Pb₅SSe₂Te₂ [R3̄m]
functional: GW (G0W0@r²SCAN)
theoretical band-gap energy: 0.8 eV

LaHBrI [P6₃mc]
functional: r²SCAN+rVV10
theoretical band-gap energy: 3.7 eV

BiPd₄Pt [C2/m]
functional: HSE06
theoretical band-gap energy: 0.0 eV

Si₆Sn₂CGe₃ [Fmm2]
functional: HSE12s
theoretical band-gap energy: 0.3 eV

Ge2Sn2TeSSe2 [Cm]
functional: r2SCAN
theoretical band-gap energy: 0.2 eV

B₇P₃As₂Sb₂ [R3m]
functional: B3LYP
theoretical band-gap energy: 1.5 eV

Ba₂GeSe₄ [Ama2], biaxially strained by -0.8% in the (001) plane
functional: BLYP
theoretical band-gap energy: 2.1 eV

NaPdO6Br [P312]
functional: DD-RSH-CAM
theoretical band-gap energy: 4.6 eV